DFT results

crystal, space group, theory, volume [Å³/atom]
Li3RhPd, R-3m, DFT (r2SCAN), 13.6